First-principles data

Formula & Symmetry & Case & Theory & Remark & Result & observed \\
\hline
W2Si3Ge & Amm2 & - & PET-MAD-S 1.6 (machine-learned potential) & - & mean atomic volume 14 Å³/atom & - \\
rhombohedral ScInO$_{3}$ & R3c & (11-20) slab, 8.0 Å thick film & DFT (LDA) & - & ionisation energy 6.8 eV & - \\
trigonal Ga$_{2}$BAs$_{3}$ & P3m1 & - & DFT-r2SCAN & - & length of lattice vector a 3.811 Å; unit-cell edge length c 9.415 Å; volumetric mass density 5.259 g/cm^3; mean nearest-neighbour distance 2.263 Å; minimum nearest-neighbour distance 2.069 Å & - \\
monoclinic As$_{2}$Sb$_{2}$SeTe$_{5}$ & Pm & sheet, 2L & PBE+D3(BJ) & - & cleavage energy E$_{cl}$ 0.5 J/m² & - \\
trigonal GaAlNP & P3m1 & (11-20) slab, 7.0 Å thick film & DFT (LDA) & - & EA 4.5 eV & - \\
hexagonal AlCu & P-6m2 & - & DFT-r2SCAN & doubtful: it includes the strain energy of another functional's geometry & ΔE$_{f}$ -0.1 eV atom⁻¹ & AlCu (C2/m): formation enthalpy -9.5 kcal/mol (298 K) \\
orthorhombic titanium orthosilicate (TiSiO$_{4}$) & Pmn2$_{1}$ & - & optB86b-vdW & - & calculated band gap 1.6 eV & - \\
rhombohedral yttrium orthoaluminate (YAlO$_{3}$) & R32 & neutral native yttrium interstitial (Y$_{i}$), cell size N$_{atoms}$ = 40 & PBE0 & - & calculated largest energy gap near the Fermi level 3.095 eV; calculated gap between the highest occupied and lowest unoccupied levels 1.825 eV; total spin magnetic moment of the cell 1 μB; maximum local spin moment 0.131 μB & - \\